Relaxed structures from a DFT study of Cr on Si's site at the 90° Shockley partial in Si (Fd-3m)

They can include metastable forms and reference structures, such as a clean host or a free molecule. Learned potentials proposed many of the starting structures, and made any amorphous part.

The defect in the dipole's cell (CrSi575, charge +1, net moment 3 μB), relaxed in r2SCAN:
576
Lattice="18.8602 -18.9094 0.0129 21.0645 18.9094 -0.0214 0 0 15.3992" pbc="T T T"
Si 21.826 -15.35 0.015
Si 21.735 -12.992 0.013
Si 17.282 -12.21 0.011
Si 23.921 -12.164 0.015
Si 10.546 -9.874 0.01
Si 17.257 -9.844 0.012
Si 23.898 -9.822 0.015
Si 19.483 -9.059 0.014
Si 19.516 -6.697 0.019
Si 26.129 -6.705 0.017
Si 8.262 -5.884 0.006
Si 15.07 -5.9 0.008
Si 21.743 -5.908 0.021
Si 28.339 -5.941 0.036
Si 21.849 -3.55 0.027
Si 15.172 -3.532 0.01
Si 3.679 -2.758 0.012
Si 17.447 -2.758 0.015
Si 24.082 -2.76 0.028
Si 17.749 -0.409 0.023
Si 24.337 -0.407 0.032
Si 1.076 0.395 0.011
Si 19.991 0.397 0.012
Si 20.265 2.747 0.017
Si 26.99 2.735 0.018
Si 7.34 2.79 0.002
Si 13.748 2.894 0.022
Si 29.322 3.397 0.021
Si 22.513 3.543 0.02
Si 15.958 3.603 0.014
Si 29.356 5.805 0.011
Si 16.019 5.938 0.012
Si 22.621 5.903 0.012
Si 31.599 6.63 -0.011
Si 18.229 6.709 0.008
Si 24.863 6.68 0.016
Si 24.894 9.047 0.005
Si 11.644 9.065 -0.007
Si 18.25 9.056 0.003
Si 13.849 9.83 0.016
Si 20.458 9.848 -0.002
Si 27.131 9.826 0.009
Si 13.824 12.166 0.036
Si 20.422 12.205 -0.012
Si 27.105 12.204 -0.004
Si 22.632 12.994 -0.011
Si 22.533 15.354 -0.019
Si 28.396 -3.598 0.06
Si 30.6 -2.863 0.131
Si 3.343 -0.399 0.071
Si 7.628 0.427 0.071
Si 26.58 0.407 0.062
Si 13.356 0.611 0.27
Si 31.077 -0.6 0.585
Si 11.139 0.615 1.259
Si 33.29 -0.598 1.611
Si 11.723 -3.425 1.808
Si 10.58 2.866 1.764
Si 16.311 -16.15 1.919
Si 18.515 -15.35 1.932
Si 18.416 -12.992 1.932
Si 25.022 -12.961 1.925
Si 13.89 -12.26 1.929
Si 20.625 -12.202 1.935
Si 13.89 -9.867 1.926
Si 20.594 -9.846 1.936
Si 27.187 -9.823 1.915
Si 16.13 -9.067 1.939
Si 29.406 -9.1 1.932
Si 9.432 -9.044 1.937
Si 22.802 -9.047 1.941
Si 29.404 -6.78 1.942
Si 16.165 -6.69 1.945
Si 22.831 -6.696 1.944
Si 9.437 -6.638 1.927
Si 18.412 -5.912 1.946
Si 25.046 -5.916 1.94
Si 11.689 -5.825 1.869
Si 4.834 -3.535 1.941
Si 33.741 -2.882 1.902
Si 14.062 -2.702 1.915
Si 23.258 0.404 1.949
Si 37.679 0.397 1.861
Si 23.606 2.75 1.949
Si 4.073 2.759 1.929
Si 16.972 2.753 1.945
Si 32.722 3.377 1.908
Si 19.198 3.544 1.946
Si 6.226 3.605 1.905
Si 12.715 3.728 1.926
Si 32.714 5.793 1.909
Si 19.301 5.9 1.936
Si 25.981 5.888 1.944
Si 12.736 6.037 1.935
Si 14.952 6.737 1.935
Si 21.525 6.695 1.937
Si 8.342 6.764 1.867
Si 28.269 9.026 1.932
Si 14.955 9.066 1.937
Si 21.558 9.056 1.928
Si 17.155 9.846 1.926
Si 23.782 9.845 1.928
Si 17.118 12.19 1.914
Si 23.757 12.211 1.919
Si 19.31 12.989 1.911
Si 25.981 13.007 1.921
Si 19.207 15.341 1.894
Si 21.394 16.144 1.901
Si 21.06 18.5 1.896
Si 31.599 -6.019 2.006
Si 25.136 -3.564 1.952
Si 18.518 -3.548 1.953
Si 20.767 -2.755 1.951
Si 27.347 -2.791 1.976
Si 7.059 -2.707 1.953
Si 14.538 -0.373 2.018
Si 21.012 -0.4 1.96
Si 27.575 -0.432 1.979
Si 4.473 0.412 1.993
Si 16.759 0.398 1.975
Si 30.372 2.635 2.014
Si 25.892 3.52 1.96
Si 28.25 6.624 1.951
Si 31.579 -3.697 2.057
Si 6.788 -0.341 2.104
Si 29.788 0.327 2.287
Si 11.24 -0.342 3.468
Si 34.262 0.34 3.609
Si 36.567 -0.416 3.747
Si 9.469 3.68 3.699
Si 15.062 -13.012 3.848
Si 26.088 -9.074 3.846
Si 12.777 -9.032 3.843
Si 12.794 -6.632 3.825
Si 34.816 -3.607 3.849
Si 10.663 -2.649 3.756
Si 1.085 0.402 3.823
Si 33.985 2.702 3.801
Si 13.688 2.783 3.834
Si 36.207 3.531 3.818
Si 9.45 6.005 3.769
Si 31.608 6.634 3.843
Si 18.24 9.036 3.848
Si 27.152 9.859 3.85
Si 20.414 12.195 3.838
Si 27.149 12.252 3.841
Si 16.023 12.958 3.847
Si 22.621 12.986 3.84
Si 22.517 15.343 3.828
Si 18.108 16.147 3.817
Si 19.64 -16.147 3.856
Si 21.828 -15.346 3.864
Si 21.73 -12.994 3.861
Si 17.285 -12.215 3.856
Si 23.924 -12.198 3.859
Si 10.548 -9.871 3.857
Si 23.888 -9.854 3.861
Si 17.261 -9.85 3.858
Si 19.486 -9.063 3.861
Si 19.521 -6.702 3.865
Si 26.093 -6.746 3.861
Si 28.307 -6.044 3.862
Si 15.056 -5.872 3.868
Si 21.745 -5.908 3.868
Si 8.325 -5.804 3.86
Si 28.331 -3.737 3.875
Si 21.849 -3.552 3.871
Si 15.13 -3.494 3.877
Si 8.312 -3.388 3.852
Si 3.655 -2.766 3.855
Si 24.074 -2.761 3.872
Si 17.424 -2.745 3.881
Si 3.322 -0.407 3.858
Si 17.72 -0.395 3.948
Si 24.294 -0.406 3.876
Si 13.438 0.425 3.911
Si 19.985 0.399 3.918
Si 26.51 0.376 3.869
Si 20.271 2.75 3.875
Si 26.986 2.705 3.901
Si 7.294 2.891 3.857
Si 22.519 3.546 3.874
Si 15.907 3.55 3.865
Si 29.356 5.824 3.907
Si 15.996 5.903 3.86
Si 22.628 5.909 3.864
Si 18.211 6.685 3.858
Si 24.873 6.693 3.865
Si 11.644 6.77 3.857
Si 11.641 9.089 3.863
Si 24.91 9.067 3.853
Si 13.861 9.808 3.871
Si 20.448 9.837 3.851
Si 13.848 12.129 3.892
Si 30.47 -2.883 3.99
Si 29.322 3.426 3.962
Si 7.701 0.601 4.121
Si 29.915 -0.633 4.483
Si 9.906 0.605 5.125
Si 27.734 -0.619 5.581
Si 33.45 -0.426 5.644
Si 10.446 2.849 5.632
Si 11.713 -3.434 5.742
Si 37.691 0.396 5.676
Si 8.356 6.745 5.719
Si 19.217 15.345 5.745
Si 21.096 18.509 5.727
Si 16.297 -16.154 5.768
Si 18.506 -15.358 5.781
Si 18.41 -12.998 5.784
Si 25.02 -12.946 5.798
Si 13.943 -12.205 5.774
Si 20.62 -12.21 5.787
Si 20.587 -9.853 5.789
Si 13.917 -9.829 5.766
Si 27.195 -9.831 5.766
Si 22.795 -9.062 5.786
Si 29.401 -9.068 5.798
Si 9.432 -9.045 5.784
Si 16.152 -9.048 5.781
Si 16.183 -6.68 5.782
Si 22.818 -6.715 5.792
Si 29.401 -6.745 5.806
Si 9.436 -6.644 5.782
Si 31.61 -6.014 5.822
Si 18.428 -5.906 5.79
Si 25.029 -5.946 5.787
Si 11.684 -5.831 5.763
Si 25.095 -3.61 5.796
Si 4.817 -3.55 5.774
Si 18.537 -3.547 5.794
Si 27.304 -2.899 5.783
Si 20.788 -2.752 5.8
Si 33.71 -2.792 5.753
Si 7.028 -2.708 5.768
Si 14.022 -2.696 5.826
Si 21.082 -0.403 5.828
Si 4.308 0.405 5.813
Si 23.327 0.403 5.829
Si 16.957 2.749 5.797
Si 4.073 2.771 5.778
Si 23.609 2.754 5.805
Si 19.191 3.539 5.796
Si 25.882 3.525 5.809
Si 32.864 3.513 5.762
Si 6.233 3.627 5.8
Si 12.659 3.584 5.761
Si 12.703 5.93 5.769
Si 19.297 5.898 5.787
Si 25.977 5.895 5.796
Si 32.787 5.886 5.762
Si 14.919 6.688 5.785
Si 21.524 6.69 5.787
Si 28.231 6.668 5.803
Si 14.942 9.026 5.792
Si 21.556 9.051 5.777
Si 28.26 9.054 5.783
Si 17.148 9.815 5.772
Si 23.781 9.839 5.777
Si 17.124 12.158 5.757
Si 23.75 12.204 5.765
Si 19.309 12.987 5.761
Si 25.973 12.994 5.764
Si 21.406 16.147 5.753
Si 31.589 -3.693 5.855
Si 6.52 -0.374 5.88
Si 16.596 0.406 5.871
Si 30.642 2.686 5.858
Si 14.271 -0.335 5.96
Si 31.274 0.381 6.058
Si 9.811 -0.373 7.312
Si 10.41 -2.681 7.598
Si 36.726 -0.411 7.637
Si 26.849 0.336 7.615
Si 34.521 0.377 7.553
Si 9.464 3.674 7.591
Si 9.441 5.998 7.647
Si 19.634 -16.15 7.71
Si 21.825 -15.35 7.716
Si 15.072 -12.993 7.705
Si 21.734 -12.992 7.713
Si 17.294 -12.201 7.712
Si 23.921 -12.164 7.714
Si 10.553 -9.859 7.71
Si 17.264 -9.835 7.712
Si 23.898 -9.821 7.714
Si 19.49 -9.052 7.715
Si 12.789 -9.049 7.694
Si 26.107 -9.042 7.692
Si 12.818 -6.664 7.675
Si 19.524 -6.69 7.719
Si 26.131 -6.703 7.709
Si 8.262 -5.883 7.706
Si 15.075 -5.895 7.71
Si 21.753 -5.901 7.72
Si 28.343 -5.939 7.73
Si 28.395 -3.596 7.733
Si 34.818 -3.634 7.651
Si 8.185 -3.509 7.696
Si 15.175 -3.528 7.713
Si 21.864 -3.541 7.726
Si 3.679 -2.757 7.714
Si 17.452 -2.755 7.72
Si 24.102 -2.753 7.722
Si 17.76 -0.407 7.737
Si 24.505 -0.415 7.696
Si 1.07 0.396 7.718
Si 20.008 0.396 7.735
Si 20.269 2.747 7.724
Si 27.052 2.701 7.696
Si 34.021 2.712 7.688
Si 7.337 2.791 7.701
Si 13.745 2.894 7.723
Si 29.355 3.444 7.725
Si 22.519 3.54 7.729
Si 15.954 3.605 7.717
Si 36.229 3.551 7.687
Si 29.371 5.84 7.71
Si 16.017 5.94 7.714
Si 22.622 5.902 7.717
Si 11.644 6.744 7.69
Si 18.227 6.711 7.709
Si 24.865 6.679 7.719
Si 31.617 6.651 7.687
Si 24.895 9.048 7.706
Si 11.642 9.07 7.699
Si 18.249 9.058 7.703
Si 13.855 9.813 7.715
Si 27.13 9.831 7.71
Si 20.457 9.851 7.699
Si 13.837 12.142 7.732
Si 20.422 12.207 7.689
Si 27.104 12.207 7.696
Si 16.027 12.939 7.672
Si 22.631 12.998 7.691
Si 22.533 15.357 7.684
Si 18.113 16.135 7.667
Si 30.611 -2.879 7.81
Si 3.339 -0.398 7.774
Si 7.625 0.427 7.769
Si 13.35 0.612 7.972
Si 31.176 -0.628 8.191
Si 11.134 0.615 8.959
Si 33.343 -0.613 9.304
Si 11.722 -3.424 9.508
Si 10.577 2.867 9.464
Si 16.314 -16.148 9.631
Si 18.518 -15.348 9.637
Si 18.418 -12.99 9.636
Si 25.023 -12.957 9.626
Si 13.903 -12.248 9.63
Si 20.627 -12.2 9.637
Si 13.897 -9.857 9.626
Si 20.598 -9.843 9.637
Si 27.188 -9.816 9.615
Si 16.136 -9.06 9.639
Si 29.403 -9.082 9.638
Si 9.434 -9.04 9.638
Si 22.807 -9.044 9.641
Si 16.172 -6.684 9.645
Si 22.84 -6.693 9.644
Si 9.438 -6.636 9.627
Si 18.421 -5.906 9.646
Si 25.058 -5.916 9.637
Si 11.69 -5.824 9.569
Si 25.15 -3.566 9.645
Si 4.833 -3.534 9.643
Si 33.76 -2.9 9.59
Si 14.061 -2.701 9.615
Si 23.396 0.385 9.629
Si 37.687 0.4 9.602
Si 23.64 2.74 9.642
Si 4.073 2.761 9.63
Si 16.971 2.755 9.645
Si 32.755 3.406 9.608
Si 19.197 3.547 9.646
Si 25.928 3.492 9.638
Si 6.226 3.608 9.605
Si 12.712 3.729 9.627
Si 32.729 5.815 9.609
Si 19.299 5.903 9.635
Si 25.996 5.871 9.632
Si 12.735 6.038 9.635
Si 14.951 6.737 9.638
Si 21.523 6.698 9.636
Si 8.343 6.769 9.568
Si 28.27 9.033 9.631
Si 14.955 9.065 9.643
Si 21.557 9.059 9.627
Si 17.155 9.847 9.626
Si 23.782 9.848 9.627
Si 17.117 12.191 9.616
Si 23.756 12.213 9.619
Si 19.31 12.989 9.614
Si 25.981 13.008 9.622
Si 19.207 15.341 9.601
Si 21.394 16.145 9.607
Si 21.066 18.502 9.616
Si 29.4 -6.756 9.651
Si 31.609 -6.035 9.69
Si 31.597 -3.718 9.733
Si 18.531 -3.542 9.655
Si 20.787 -2.751 9.651
Si 27.372 -2.812 9.672
Si 7.058 -2.706 9.654
Si 27.725 -0.468 9.676
Si 14.533 -0.373 9.717
Si 21.096 -0.402 9.656
Si 4.473 0.413 9.694
Si 16.752 0.401 9.675
Si 30.425 2.674 9.7
Si 28.256 6.634 9.651
Si 6.787 -0.34 9.805
Si 30.032 0.336 9.903
Si 11.236 -0.342 11.166
Si 34.194 0.312 11.357
Si 9.469 3.683 11.399
Si 26.103 -9.051 11.548
Si 12.778 -9.032 11.544
Si 12.795 -6.632 11.525
Si 10.661 -2.649 11.456
Si 36.527 -0.422 11.469
Si 1.093 0.404 11.536
Si 33.968 2.686 11.515
Si 13.687 2.783 11.533
Si 36.195 3.522 11.524
Si 9.45 6.008 11.469
Si 31.61 6.636 11.545
Si 18.239 9.04 11.549
Si 24.913 9.062 11.546
Si 20.413 12.195 11.541
Si 27.149 12.252 11.542
Si 16.02 12.956 11.549
Si 22.621 12.986 11.541
Si 22.516 15.343 11.532
Si 18.101 16.146 11.521
Si 19.643 -16.144 11.562
Si 21.832 -15.341 11.567
Si 15.055 -13.019 11.552
Si 21.735 -12.987 11.562
Si 17.281 -12.219 11.559
Si 23.93 -12.187 11.56
Si 10.551 -9.87 11.558
Si 17.26 -9.852 11.559
Si 23.9 -9.839 11.562
Si 19.487 -9.063 11.562
Si 19.526 -6.701 11.565
Si 26.116 -6.714 11.566
Si 28.33 -5.979 11.581
Si 15.057 -5.871 11.567
Si 21.754 -5.906 11.568
Si 8.325 -5.804 11.561
Si 28.415 -3.644 11.589
Si 34.808 -3.612 11.557
Si 15.132 -3.494 11.576
Si 21.865 -3.549 11.573
Si 8.312 -3.389 11.552
Si 3.654 -2.766 11.558
Si 24.104 -2.769 11.575
Si 30.578 -2.769 11.619
Si 17.427 -2.744 11.577
Si 3.327 -0.406 11.564
Si 17.731 -0.395 11.633
Si 24.411 -0.427 11.591
Si 13.433 0.425 11.609
Si 20.005 0.397 11.589
Si 26.685 0.377 11.605
Si 20.278 2.749 11.566
Si 27.024 2.723 11.597
Si 7.294 2.893 11.556
Si 22.529 3.541 11.559
Si 15.905 3.553 11.564
Si 29.363 5.826 11.599
Si 15.995 5.905 11.563
Si 22.632 5.906 11.555
Si 18.21 6.688 11.558
Si 24.878 6.686 11.551
Si 11.643 6.773 11.556
Si 11.639 9.094 11.563
Si 13.858 9.816 11.574
Si 20.447 9.839 11.551
Si 27.153 9.858 11.551
Si 13.84 12.14 11.597
Si 29.345 3.43 11.657
Si 7.703 0.602 11.82
Cr 29.259 -0.721 11.922
Si 9.907 0.606 12.825
Si 33.224 -0.464 13.346
Si 10.447 2.85 13.331
Si 11.713 -3.435 13.441
Si 37.673 0.389 13.38
Si 8.357 6.748 13.419
Si 19.208 15.345 13.449
Si 21.085 18.508 13.429
Si 16.289 -16.16 13.472
Si 18.5 -15.36 13.483
Si 18.408 -13 13.485
Si 25.022 -12.944 13.498
Si 13.917 -12.232 13.476
Si 20.619 -12.21 13.488
Si 20.588 -9.853 13.489
Si 13.904 -9.848 13.467
Si 27.195 -9.826 13.467
Si 16.142 -9.06 13.481
Si 22.797 -9.058 13.487
Si 29.4 -9.063 13.496
Si 9.431 -9.049 13.484
Si 16.178 -6.689 13.481
Si 22.823 -6.71 13.495
Si 29.4 -6.738 13.511
Si 9.435 -6.647 13.482
Si 31.597 -5.983 13.521
Si 18.424 -5.912 13.488
Si 25.037 -5.938 13.495
Si 11.683 -5.833 13.463
Si 31.564 -3.652 13.54
Si 4.818 -3.551 13.474
Si 18.536 -3.551 13.489
Si 25.116 -3.601 13.507
Si 20.788 -2.754 13.494
Si 27.331 -2.848 13.515
Si 33.7 -2.794 13.459
Si 7.029 -2.708 13.467
Si 14.022 -2.697 13.523
Si 21.079 -0.404 13.5
Si 4.316 0.407 13.514
Si 23.324 0.404 13.492
Si 30.576 2.566 13.546
Si 16.959 2.748 13.491
Si 4.077 2.773 13.479
Si 23.607 2.755 13.493
Si 32.803 3.45 13.466
Si 19.193 3.538 13.487
Si 25.877 3.533 13.495
Si 6.236 3.629 13.5
Si 12.66 3.583 13.459
Si 32.755 5.84 13.464
Si 12.704 5.929 13.467
Si 19.298 5.898 13.482
Si 25.975 5.898 13.487
Si 14.918 6.694 13.487
Si 21.526 6.688 13.48
Si 28.234 6.658 13.501
Si 14.938 9.034 13.495
Si 21.557 9.049 13.474
Si 28.261 9.046 13.482
Si 17.146 9.817 13.474
Si 23.783 9.835 13.472
Si 17.119 12.16 13.463
Si 23.752 12.2 13.463
Si 19.305 12.987 13.462
Si 25.974 12.993 13.465
Si 21.398 16.146 13.455
Si 27.611 -0.532 13.632
Si 6.526 -0.374 13.58
Si 16.596 0.405 13.556
Si 14.271 -0.335 13.653
Si 30.89 0.159 13.682
Si 9.815 -0.373 15.012
Si 34.418 0.346 15.207
Si 10.412 -2.682 15.297
Si 36.657 -0.416 15.314
Si 9.466 3.674 15.29
Si 9.442 5.998 15.345
Si 19.635 -16.151 15.407
Si 15.059 -13.008 15.404
Si 12.781 -9.059 15.393
Si 26.106 -9.044 15.394
Si 12.814 -6.671 15.374
Si 34.8 -3.63 15.363
Si 8.187 -3.51 15.395
Si 33.989 2.686 15.383
Si 36.202 3.536 15.385
Si 11.647 6.741 15.386
Si 16.019 12.944 15.377
Si 18.096 16.136 15.368
